Computed values

a-HfO₂ slab with 6.7 surface OH per nm², reaction C6H15OSi* + H2O → C6H16OSi + OH* at a full inhibitor layer of butyl(dimethylamino)dimethylsilane (bound by SiMe2(nBu)(NMe2) + H* → SiC6H15* + C2H7N; 2.5 per nm²), at a gas pressure of 10 Pa, in a 1.19 nm² simulation cell by transition-state theory on HSE06-D3(BJ)//r²SCAN+rVV10 (remark: r2SCAN+rVV10 missed its lab check on layers' densities and losses; crowded by its periodic images; one patch of a glass that a learned potential made) -> Arrhenius parameter E_a for the rate constant from the adsorbed state at 250 °C 0.56 eV, base-10 logarithm of the unimolecular rate constant from the adsorbed state in s⁻¹ at 250 °C 7.8, log10 of the reactive sticking coefficient at 250 °C -4.8